ScBe4C2N [R3m], (10-14) surface
functional: DFT (r2SCAN)
surface energy: 1.38 J/m2

tetragonal ordered AgIn₀.₅Ga₀.₅Se₂ [I-4], (121)-oriented surface
functional: r2SCAN+rVV10
surface energy: 0.58 J/m2

YPtAuZn [F-43m], (110) surface
functional: r2SCAN+rVV10
surface energy: 1.05 J/m2

hexagonal pentaniobium trisilicide, (11-22)-oriented surface
functional: DFT (r2SCAN)
surface energy: 2.15 J/m2

tetragonal Be₁₃C₅N₂ [I-4m2], (103)-oriented surface
functional: DFT (r2SCAN)
surface energy: 1.91 J/m2

monoclinic SrCaTiGeO₆ [Pc], (211)-oriented surface
functional: DFT (r2SCAN)
surface energy: 1.28 J/m2

L10 NiPd [P4/mmm], (100) surface
functional: DFT (PBEsol)
surface energy: 2.20 J/m2

tetragonal ThMn₄C₄ [I4/m], (130)-oriented surface
functional: DFT (r2SCAN)
surface energy: 1.55 J/m2

tetragonal Fe₄Co₄C [I4/mmm], (112)-oriented surface
functional: DFT (r2SCAN)
surface energy: 2.41 J/m2

monoclinic Ca₆CoPd₈Si₃ [C2/m], (130)-oriented surface, spin-paired calculation
functional: DFT (PBEsol)
surface energy: 1.14 J/m2

tetragonal VWB₂ [I4₁md], (110)-oriented surface
functional: DFT (r2SCAN)
surface energy: 3.18 J/m2

Nb2V10Au3Hg [Pmmm], (111) surface
functional: DFT (PBEsol)
surface energy: 2.49 J/m2

hexagonal TcOsB₄ [P-6m2], (20-21)-oriented surface
functional: DFT (r2SCAN)
surface energy: 3.10 J/m2

LiZn2FeS4 [Pmc21], (110) surface
functional: DFT (r2SCAN)
surface energy: 0.47 J/m2

cubic Nb₃Ni [Pm-3n], (111)-oriented surface, spin-paired calculation
functional: DFT (r2SCAN)
surface energy: 2.43 J/m2

ScAu2Zn [Fm-3m], (110) surface
functional: DFT (r2SCAN)
surface energy: 1.14 J/m2